1. Ag7Al (No. 123): r2SCAN meta-GGA net spin moment 0.0 μB/atom
2. AuSc3O6 (No. 2): HSE06 hybrid DFT net spin moment 0.0 μB/atom
3. NdTh2N3 (No. 70): r2SCAN meta-GGA (remark: 4f moments left out) net spin moment 0.0 μB/atom
4. ZrGeO3 (R-3): r2SCAN+rVV10 net spin moment 0.0 μB/atom
5. Ag2HgSiTe3Se (No. 1): r2SCAN+rVV10 net spin moment 0.0 μB/atom
6. Sc5S6 (No. 12): GGA-PBEsol net spin moment 0.0 μB/atom
7. BaTiGe3O9 (P-6c2): r2SCAN meta-GGA net spin moment 0.0 μB/atom
8. Ce3FeC3 (No. 176): r2SCAN meta-GGA (remark: the magnetic order is undecided) net spin moment 0.6 μB/atom
9. Tm4As3Se (No. 139): r2SCAN meta-GGA (remark: 4f moments left out) net spin moment 0.0 μB/atom
10. Th3AsTe3 (No. 11): r2SCAN+rVV10 net spin moment 0.0 μB/atom
11. BiIn2S4 (No. 74): r2SCAN+rVV10 net spin moment 0.0 μB/atom
12. Hf2MoSi2 (No. 127): r2SCAN meta-GGA net spin moment 0.0 μB/atom